Computed values

With r²SCAN, we obtain for diffusion of interstitial phosphorus in tetragonal titanium aluminum nitride TiAlN₂ (I4₁/amd, tetragonal) (P replacing N by kick-out at equilibrium, rate-limiting saddle for three-dimensional diffusion, P first shell 2 N + 1 Al + 1 Ti, Al host atoms displaced off ideal sites) a lowest of the three local vibrational mode energies of P (host atoms fixed) of 35 meV, a P LVM energy (middle of 3 modes, fixed host) of 40 meV and a highest vibrational mode energy ħω of P (host atoms fixed) of 93 meV.
Calculations on an In atom (bonded to 5 O at 2.06 to 2.31 Å and 1 F at 2.27 Å; bonded to the added F; 6.6 Å into the amorphous In3GaZn2O8 from the other interface) at an O vacancy with added 2 F (charge 0; 6.6 Å into the amorphous In3GaZn2O8 from the interface) in a stack of amorphous Al2O3 on amorphous In3GaZn2O8 with r2SCAN ΔSCF on HSE06 geometries (remark: atoms' shifts narrowly missed their lab check; one small model of the interface; includes a wider rearrangement of the stack) yield an In 3d chemical shift relative to the same atom in the absence of the defect of 0.41 eV.
Calculations on the etch step *AlF + HF(g) → *AlF-F + H (on 1 O) (HF splitting its H-F bond; once the site has reacted with 1 HF) on bare amorphous Al2O3 (at a site with one Al that starts bonded to F at 1.66, O at 1.71, O at 1.79 and O at 1.83 Å, 1.11 nm² cell) with rev-vdW-DF2//r2SCAN+rVV10 (remark: not checked against measurements; one patch of a glass that a learned potential made) yield an Ea (from the adsorbed state) of 0.34 eV, a barrier height relative to the separated reactants of -0.59 eV and a reverse barrier of 0.47 eV.
Calculations on the aqueous conversion of [Ce(C2H3O3)(H2O)7]²⁺ (dodecahedral, doublet, ligand bound by 1 carboxyl O, protonated at alcohol O) to [Ce(C2H3O3)(H2O)7]²⁺ (square antiprismatic, doublet, ligand bound by 1 carboxyl O, protonated at alcohol O) (ligand, in any protonation state: glycolate) with ωB97M-V/SMD//B3LYP-D4 with 12 explicit outer waters and a learned potential's vibrations (remark: not checked against measurements; unsure by about 10 kJ/mol) yield a standard Gibbs energy change (ΔG°, 25 °C) of 21.0 kJ/mol.
With r²SCAN, we obtain for InSb (F-43m) with Bi replacing 3.12% of the Sb atoms (4.5×10²⁰ cm⁻³) (periodically arranged neutral impurities, cell dimensions from r2SCAN+rVV10 for the undoped crystal, no spin-orbit interaction) (remark: not checked against measurements) a root-mean-square matrix element for electron scattering by dopants, multiplied by the cell volume, at wavevector transfer 0.83 Å⁻¹ and 0.74 eV from the band edge of 17 eV Å³.
With DD-PBE0 on r2SCAN geometries, we obtain for interstitial Au in a-SiCN:H with 39 at.% H (EF = E_CBM − Eg/2) (remark: not checked against measurements; the glass is a bond-switching model; no lower charge was tried) a most stable charge state of -1 e.
With r2SCAN+rVV10//rev-vdW-DF2, we obtain for SiHCl₃(ad) → SiHCl₂(ad) + Cl(ad) on Ni/Si-terminated NiSi(111) precovered with CH₂CHCH₂ at 1.7 × 10¹⁴ cm⁻² (slab area 1.16 × 10⁻¹⁴ cm² per cell) (remark: not checked against measurements) a reaction energy for separately adsorbed reactants and products of -1.65 eV.
With r2SCAN on HSE06 geometries, we obtain for a complex of a magnesium dopant on a hafnium site and a niobium dopant on a hafnium site (Mg_{Hf}–Nb_{Hf}) in monoclinic HfO₂ (charge 0, spin 1/2, about C1 symmetry, nucleus: Hf with 7 O at 2.06 to 2.23 Å, 2.23 Å from the atom with the most spin) (remark: this charge is never the stable one) a spin-up minus spin-down electron count in the atom's Voronoi cell of -0.012 electrons.
With HSE06 on r2SCAN geometries, we obtain for an O atom (bonded to 2 In and 1 Ga at 1.82 to 2.13 Å) in amorphous oxide of In and Ga in the atomic ratio 3:1 (melt-quench model no. 8, without defects) (remark: such values missed their lab check; a learned potential made the glass) a ¹⁷O quadrupole coupling C_Q (eQV_zz/h) of 5.80 MHz.
With GGA-PBEsol, we obtain for the band of the scissor of NH2 bonded to Si (4 modes per cell) at the reacting site before the step N-H* + SiMe3(NMe2) → N-SiMe3* + HNMe2 on a-Si₃N₄ with NH₂ and NH surface densities of 4.3 and 4.3 nm⁻² (computational cell 1.2 nm² in area) (remark: not checked against measurements; one small patch, and a learned potential made the glass; rough, from few k-points) a sum of the two in-plane components of the infrared intensity per cell of 93 km/mol.
With PBE0-D3(BJ) on r2SCAN+rVV10 geometries, we obtain for the reaction Hf-O + HCl → Hf-Cl + H-O of one molecule with one Hf-O bond in vitreous Hf₂Si₂O₅N₂ (at one 2.02 Å bond picked for a low transition state, with the attacked Hf bonded to 3 O and 2 N, and the leaving O to 1 Si and 1 Hf at an angle of 104° to the bond) (remark: a learned potential made the glass) a theoretical HOMO–LUMO gap at Γ of the initial molecule-free cell of 4.96 eV and a theoretical band gap Eg of the simulation cell (Γ point, pre-reactive complex) of 4.97 eV.
With r2SCAN+rVV10, we obtain for MeOH adsorbed on GaAs(110), with one OH on each top Ga and one H on each top As (coverage 0.74 per nm², intact) (remark: the surface is metastable, as it has a lower form) a shortest O-H···O hydrogen bond length, from the adsorbate's H to the acceptor of 1.67 angstrom, a largest O-H bond length change, adsorbed minus free molecule of 0.027 angstrom, a largest C-H bond length change, adsorbed minus free molecule of 0.002 angstrom and a largest C-O bond length change, adsorbed minus free molecule of 0.000 angstrom.